## tetragonal Al₅Co₄Ir (101) surface (P4/mmm), t_film = 11.2 Å
r2SCAN results
γ_surf: 2.60 J/m2

## La2NiGa6 (Fm-3m), (111) surface, 5.1 Å film
HSE06 results
remark: doubtful: it includes the strain energy of another functional's geometry
γ_surf: 1.11 J/m2

## orthorhombic lanthanum yttrium oxide (100) surface (Pnma), t_film = 6.0 Å
HSE06 results
γ_surf: 1.05 J/m2

## FeAlGe (P4/nmm), (001) surface, 16.4 Å film
HISS results
remark: doubtful: it includes the strain energy of another functional's geometry
γ_surf: 1.52 J/m2

## orthorhombic ordered Ge₂.₅Si₁.₅C (010) surface (Imm2), t_film = 5.4 Å
HSE06 results
remark: doubtful: it includes the strain energy of another functional's geometry
γ_surf: 1.02 J/m2

## orthorhombic CsGaHg₂Te₄ (001) surface (I222), t_film = 4.7 Å
PBEsol+D3 results
remark: doubtful: it includes the strain energy of another functional's geometry
γ_surf: 0.27 J/m2

## orthorhombic Mo₂NiRh (110) surface (Pmmm), t_film = 11.0 Å
vdW-DF-cx results
remark: doubtful: it includes the strain energy of another functional's geometry
γ_surf: 2.99 J/m2

## Cu3In2 (P-3m1), (0001) surface, 21.5 Å film
LDA results
remark: doubtful: it includes the strain energy of another functional's geometry
γ_surf: 1.19 J/m2

## monoclinic AgBiSe₃Sr (010) surface (P2₁/m), t_film = 6.3 Å
r2SCAN results
γ_surf: 0.61 J/m2

## tetragonal Co₃Ti₂Y (110) surface (P4/mmm), t_film = 4.2 Å
r2SCAN+rVV10 results
γ_surf: 1.82 J/m2

## orthorhombic Rh₃W (001) surface (Pmmn), t_film = 4.7 Å
HSEsol results
remark: doubtful: it includes the strain energy of another functional's geometry
γ_surf: 2.89 J/m2

## orthorhombic CoNiSi (001) surface (Pnma), t_film = 14.0 Å
PBEsol results
γ_surf: 2.50 J/m2

## monoclinic As₂Ga₃InN₂ (010) surface (Cm), t_film = 3.6 Å
PBEsol results
γ_surf: 0.04 J/m2

## In3AlN3P (P3m1), (11-20) surface, 3.5 Å film
vdW-DF2 results
remark: doubtful: it includes the strain energy of another functional's geometry
γ_surf: 0.53 J/m2

## Pt5In (C2/m), (010) surface, 8.5 Å film
HSEsol results
remark: doubtful: it includes the strain energy of another functional's geometry
γ_surf: 2.24 J/m2

## LaAl2Ge2 (P-3m1), (11-20) surface, 6.4 Å film
PET-MAD-S 1.6 (machine-learned potential) results
γ_surf: 1.03 J/m2

## monoclinic NTiZr (001) surface (C2/m), t_film = 9.9 Å
HSE06 results
remark: doubtful: it includes the strain energy of another functional's geometry
γ_surf: 1.85 J/m2

## orthorhombic ordered InP₀.₅As₀.₅ (100) surface (Pmn2₁), t_film = 6.3 Å
LDA results
remark: doubtful: it includes the strain energy of another functional's geometry
γ_surf: 0.76 J/m2

## orthorhombic ClCsF₂ (010) surface (Pnnm), t_film = 7.6 Å
HSE06 results
γ_surf: 0.07 J/m2

## monoclinic CuHgO₂ (010) surface (C2/m), t_film = 6.0 Å
MACE-MPA-0 (machine-learned potential) results
γ_surf: 0.99 J/m2

## Fe4Co4Ni5 (I4/m), (100) surface, 13.4 Å film
MEAM (force field) results
γ_surf: 2.27 J/m2

## trigonal Cr₄Mo₃V₂ (10-10) surface (P-3m1), t_film = 10.9 Å
HSEsol results
remark: doubtful: it includes the strain energy of another functional's geometry
γ_surf: 3.72 J/m2

## orthorhombic HgS₄SeZn₄ (100) surface (Imm2), t_film = 7.8 Å
Stillinger-Weber (force field) results
γ_surf: 1.00 J/m2

## trigonal As₂BGa (11-20) surface (P3m1), t_film = 14.6 Å
PBEsol+D3(BJ) results
remark: doubtful: it includes the strain energy of another functional's geometry
γ_surf: 0.71 J/m2

## orthorhombic Cu₅Pd₆V (010) surface (Cmmm), t_film = 5.8 Å
optPBE-vdW results
remark: doubtful: it includes the strain energy of another functional's geometry
γ_surf: 1.53 J/m2

## tetragonal As₄GaIn₄Sb (100) surface (I-4m2), t_film = 8.6 Å
MACE-MPA-0 (machine-learned potential) results
γ_surf: 0.44 J/m2

## tetragonal Al₈Ti (110) surface (I4/mmm), t_film = 12.2 Å
EAM (force field) results
γ_surf: 0.68 J/m2

## orthorhombic Ru₆Ti₅W (001) surface (Immm), t_film = 12.9 Å
LDA results
remark: doubtful: it includes the strain energy of another functional's geometry
γ_surf: 2.86 J/m2

## Ti8Ta (I4/mmm), (100) surface, 8.7 Å film
r2SCAN results
γ_surf: 2.01 J/m2

## Zr4TiC5 (I4/mmm), (001) surface, 11.5 Å film
r2SCAN results
γ_surf: 1.70 J/m2

## tetragonal NbSbTi (100) surface (I4mm), t_film = 3.5 Å
PBEsol results
γ_surf: 1.88 J/m2

## cubic GeIrLa (001) surface (P2₁3), t_film = 9.7 Å
HSE06 results
remark: doubtful: it includes the strain energy of another functional's geometry
γ_surf: 1.34 J/m2